Simulation summary

- Sn₄Ru [Ccce, No. 68], (110) face, 10.9 Å film: r²SCAN (remark: doubtful: the cells may differ in a second way, such as a distortion that only some of them made, so their differences needn't come from the stated change) work function 4.34 eV
- W2B3 [Imm2], (100) surface, 9.1 Å film: N12 work function 4.84 eV
- NbGe [P2₁3, No. 198], (001) face, 7.6 Å film: OFR2 work function 4.04 eV
- BiZnBaSb [I4/mmm, No. 139], (100) face, 6.8 Å film: HISS work function 3.83 eV
- BiMg₅, (10-10) thin film, about 8 Å thick ({11-20} on the underlying hexagonal axes), with Al for the outermost Mg: HSE06 work function 3.72 eV
- AlNi₂Nb [P4/mmm, No. 123], (110) face, 17.6 Å film: HISS work function 4.39 eV
- AuV [P2₁/m, No. 11], (010) face, 8.2 Å film: rMGGAC work function 4.03 eV
- TiPtPdAu [I-4m2], (100) surface, 7.9 Å film: r2SCAN+SOC work function 4.72 eV
- Heusler AlPd₂Ti, (110) face, 15.3 Å film: HSE06 work function 4.26 eV
- WNbTa₂C₄ [P4mm, No. 99], (110) face, 11.1 Å film: v2-sregTM work function 3.85 eV
- Al₂Cu₅Si [I4/mmm, No. 139], (100) face, 9.4 Å film: TASK work function 4.34 eV
- Sn₃GaPt₂Ca₂ [Cm, No. 8], (010) face, 10.9 Å film: PBEsol work function 3.93 eV
- Zr3Ga3Al, (100) film, about 10 Å thick (on the ordered crystal's own axes): PBEsol work function 3.81 eV
- IrNb, (001) thin film, about 10 Å thick, with V for the outermost Nb: PBEsol work function 4.42 eV
- RhV [Cmmm, No. 65], (100) face, 14.4 Å film: r2SCAN+SOC work function 4.58 eV
- Rh₂CaSi₂ [I4/mmm, No. 139], (100) face, 8.1 Å film: rVV10 work function 4.34 eV